formula	symmetry	case	method	distance between tantalum and its closest atom in the bulk, charge 0 [angstrom]	net charge on the tantalum atom from Löwdin population analysis, for the bulk defect with total charge 0 [e]	Hirshfeld-projected atomic moment of tantalum in the bulk for defect charge 0 [Bohr magnetons]	defect-induced volume change upon relaxation in the bulk, charge 0 [Å3]
Si	Fd-3m	interstitial Ta at the 90° Shockley partial, Burgers vector 1/6⟨112⟩, line along ⟨110⟩, glide plane (111), core structure: glide set, with the single-period reconstruction, one defect per 15.4 Å of line	r2SCAN	2.45	0.03	0.33	6.5